Calculated properties

MgZnO2 (Pmc2₁) with 3.12% Ge on the Mg site, 6.6×10²⁰ Ge atoms/cm³, ordered alloy, neutral dopants in a periodic supercell, undoped r2SCAN lattice parameters / r2SCAN (remark: not checked against measurements) / mean lattice strain Δa/a on cell relaxation: 0.111 % / lattice strain along a if the cell were freed: -0.082 % / relaxed-cell strain along b: -0.068 % / Δc/c upon cell relaxation: 0.484 % / fractional lattice constant change divided by dopant number density: 1.68 Å³ / calculated lattice-strain contribution to the doping-induced band gap change: -0.018 eV
P-4m2 phase of GaAlAs2 with carbon substituted for 1.56% of its arsenic atoms (3.4×10²⁰ dopants per cm³), ordered alloy, neutral dopants in a periodic supercell, undoped r2SCAN lattice parameters / r2SCAN (remark: not checked against measurements) / mean lattice strain Δa/a on cell relaxation: -0.315 % / Δc/c upon cell relaxation: -0.298 % / relative linear expansion perpendicular to c expected on cell optimization: -0.323 % / fractional lattice constant change divided by dopant number density: -9.20 Å³ / calculated lattice-strain contribution to the doping-induced band gap change: 0.030 eV
MgZnO2:Ga (space group Pmc2₁) with Ga substituting 12.5% of Mg, [Ga_Mg] = 2.6×10²¹ cm⁻³, ordered alloy, neutral dopants in a periodic supercell, undoped r2SCAN lattice parameters / r2SCAN (remark: not checked against measurements) / mean lattice strain Δa/a on cell relaxation: 0.334 % / lattice strain along a if the cell were freed: 0.072 % / relaxed-cell strain along b: 0.177 % / Δc/c upon cell relaxation: 0.752 % / fractional lattice constant change divided by dopant number density: 1.26 Å³ / calculated lattice-strain contribution to the doping-induced band gap change: -0.041 eV
GaN (space group P6_3mc) doped with 6.1×10²⁰ cm⁻³ of B replacing 1.39% of the Ga atoms, periodic arrangement of neutral dopant atoms, cell size and shape as in the undoped r2SCAN bulk / r2SCAN (remark: not checked against measurements) / mean lattice strain Δa/a on cell relaxation: -0.262 % / Δc/c upon cell relaxation: -0.251 % / relative linear expansion perpendicular to c expected on cell optimization: -0.268 % / fractional lattice constant change divided by dopant number density: -4.30 Å³ / calculated lattice-strain contribution to the doping-induced band gap change: 0.052 eV
substitutionally O-doped InAlP2 (P-4m2, 6.25% of P sites, 1.4×10²¹ cm⁻³), ordered alloy, neutral dopants in a periodic supercell, undoped r2SCAN lattice parameters / r2SCAN (remark: not checked against measurements) / mean lattice strain Δa/a on cell relaxation: -0.687 % / Δc/c upon cell relaxation: 1.145 % / relative linear expansion perpendicular to c expected on cell optimization: -1.604 % / fractional lattice constant change divided by dopant number density: -5.05 Å³ / calculated lattice-strain contribution to the doping-induced band gap change: -0.130 eV
AlAs (F-43m) with Be on 3.12% of the Al sites (6.8×10²⁰ cm⁻³), periodic array of neutral dopants, at the undoped r2SCAN lattice / r2SCAN (remark: not checked against measurements) / mean lattice strain Δa/a on cell relaxation: -0.244 % / fractional lattice constant change divided by dopant number density: -3.58 Å³ / calculated lattice-strain contribution to the doping-induced band gap change: -0.011 eV